Calculated properties

Within BEEF-vdW, Mg_In in InAg3Au (space group R3m) (1 in every 7 substituted) (remark: doubtful: it includes the strain energy of another functional's geometry) is found to have a substitution energy of -0.63 eV.
As_Se (next to 3 Zr) in PtZrSe2Te2 (space group P3m1) (1 in every 8 substituted) was studied in r2SCAN+rVV10 (remark: doubtful: it includes the strain energy of another functional's geometry), where its substitution energy equals 1.37 eV.